Crystal & Space group & Case & expt. & Functional & Calculated bandgap [eV] \\
\hline
GeSSe & C2 & I212121 order & - & DFT-r2SCAN & 1.95 \\
PtPdGeSi & P2$_{1}$ & - & - & DFT-PBE & 0.00 \\
ordered Hf$_{0.5}$Ti$_{0.5}$O$_{2}$ & Pmmm & uniaxial strain ε = -0.75% along [010] & Hf0.5Ti0.5O2 (orthorhombic, Pbcn): optical gap = 3.42 eV (film, annealed, indirect allowed transition, XPS Hf:Ti 0.38:0.62, optical absorption) & PBE0 & 4.16 \\
ordered Sc$_{0.25}$Al$_{0.75}$N & Cm & +1% equibiaxial strain in (100) & - & GLLB-SC & 5.64 \\
cubic SrTiO$_{3}$ & Pm$\bar{3}$m & uniaxial strain ε = -1.2% along [111] & unstrained SrTiO3 (Pm-3m): band gap = 3.2 eV (298 K) & GW (G0W0@LDA) & 3.42 \\
TaNb$_{2}$WC$_{2}$ & P3m1 & - & - & DFT-PBE & 0.00 \\
ZnSiN$_{2}$ & R3m & - & - & PBE+D4 & 0.92 \\
HfSiC$_{2}$ & R3m & biaxially strained by +2.25% in the (0001) plane, cell otherwise fixed & - & HSE06@PBE & 2.13 \\